Q: What does r²SCAN give for the (001) surface of FeNiP (space group Pnma)?
A: The surface energy is 1.63 J/m².